The reaction H2(g) + Cl* → H* + HCl(g) (exchange with a surface group; the two bonds swap partners) at a surface Si atom that is rebonded to a step on Si(001)-(2×1):Cl with rebonded SB steps (4.73 nm² cell) was studied in r2SCAN+rVV10, where its H-Si distance at the transition state (a bond that the reaction forms) equals 1.74 Å, its H-Cl distance at the transition state (a bond that the reaction forms) equals 1.85 Å, its H-H distance at the transition state (a bond that the reaction breaks) equals 0.86 Å, its Si-Cl distance at the transition state (a bond that the reaction breaks) equals 2.64 Å and its lower bound on the transition state's imaginary frequency equals 555 cm-1.